With r2SCAN meta-GGA, we obtain for LiBaLaTeO6 (space group F-43m) (at 4 GPa) a theoretical band gap of 4.12 eV.
Calculations on Ba2SrTi3O9 (space group P4mm) (+2.4% biaxial strain in the (001) plane, other dimensions held) with DFT (PBEsol) yield a mean distance to the nearest neighbour of 2.102 Å, a shortest distance from O to its first shell of neighbours of 1.822 Å and a longest distance from O to its first shell of neighbours of 2.021 Å.
With r2SCAN meta-GGA, we obtain for the hafnium tungsten oxide HfWO5 (space group C2) (+2.4% equibiaxial strain in (100)) a theoretical band gap of 2.70 eV.
With DFT (PBEsol), we obtain for the sodium lanthanum titanium oxide Na2La2Ti3O10 (space group I4/mmm) (under an applied pressure of 2 GPa) (remark: doubtful) a hole mass (harmonic mean over directions) of 1.573 m_e.
With HSE06 hybrid DFT, we obtain for a two-dimensional crystal of tungsten molybdenum sulfide WMoS4 (uniaxial strain εyy = -1.5%, y in-plane and ⊥ shortest lattice vector) an ionization potential of 6.25 eV.
With DFT (PBEsol), we obtain for Al2AsGa2Sb3 (space group R3m) a bulk modulus of 55 GPa.
Calculations on SSeZr (space group P3m1) with DFT-LDA yield a bulk modulus of 41 GPa.
With PET-OMAD-S (machine-learned potential), we obtain for YSc2Al3N6 (space group C2/m) a lowest optical phonon at the zone centre (negative if imaginary) of -109.5 cm⁻¹.
Calculations on Ge5Si3Sn2 (space group I-4m2) with rSCAN yield a volume of 24.1 Å³ per atom.
With DFT-LDA, we obtain for the lead bismuth tantalum oxide Pb2BiTaO6 (space group Amm2) a theoretical band gap of 1.61 eV.
With DFT (PBE), we obtain for LaLuO3 (lanthanum lutetium oxide) (space group P3m1) (remark: without LO-TO splitting) a top optical phonon of 512 cm⁻¹.
Calculations on C2SiW (space group P63mc) (-3% equibiaxial strain in (11-20)) with DFT (PBEsol) yield a density of states within about 0.2 eV of the Fermi level of 0.445 states/eV per atom, an energy relative to the unstrained cell of 31.28 meV/atom and a mean in-plane stress, positive in tension of -14.38 GPa.